First-principles data

ZrGe2O6, (10-11) film, about 12 Å thick (on the ordered crystal's own axes); LDA; electron affinity 4.40 eV